At the HSE06 ΔSCF on r²SCAN+rVV10 geometries level, a surface Ga atom (bonded to 4 O, and to O of the adsorbate; 1.9 Å below the adsorbate-free surface's top heavy atom) beside intact adsorbed Si(OEt)4 on clean amorphous InGaZnO₄ surface (adsorbed at an areal density of 0.86/nm²) (remark: its lab check passed, but had no case like this; one small patch, and a learned potential made the glass; its calibration, in a metal, may not carry over; at best metastable, as a reacted form is lower) shows a Ga 2p3/2 core-electron binding energy (CEBE) from the adsorbate-free substrate's vacuum level on a scale anchored to one measured line of 1123.45 eV.
At the PBEsol ΔSCF on r²SCAN+rVV10 geometries level, a surface Ga atom (bonded to 3 As, and to N of the adsorbate; 0.4 Å below the adsorbate-free surface's top heavy atom) beside intact adsorbed pyridine on bare GaAs(110) (coverage 0.74 per nm²) (remark: its lab check passed, but had no case like this; its calibration, in a metal, may not carry over) shows a Ga 2p3/2 core-electron binding energy (CEBE) from the adsorbate-free substrate's vacuum level on a scale anchored to one measured line of 1121.73 eV.
According to r²SCAN ΔSCF on r²SCAN+rVV10 geometries, a surface Ga atom (bonded to F and 3 N; 1.6 Å below the surface's top heavy atom; one of 6 alike) of GaN(10-10), with one F on each top Ga and one H on each top N (remark: its lab check passed, but had no case like this; its calibration, in a metal, may not carry over) has a Ga 2p3/2 binding energy (referenced to the vacuum level, calibrated to one measured line) of 1123.90 eV.
According to PBEsol ΔSCF on r²SCAN+rVV10 geometries, a Ga atom (in CH4GaO; bonded to O and C, and to 2 O of the surface) of the adsorbed product of the step O-GaMe2* + H2O → O-GaMe(OH)* + CH4 (earlier: GaMe3 binds at O-H and loses Me as CH4) on hydroxylated α-cristobalite SiO₂(101) (single silanols, 4.9 OH/nm²) (adsorbed at an areal density of 0.61/nm²) (remark: its lab check passed, but had no case like this; its calibration, in a metal, may not carry over; the product may have lower forms) has a Ga 2p3/2 core-electron binding energy (CEBE) from the adsorbate-free substrate's vacuum level on a scale anchored to one measured line of 1123.49 eV.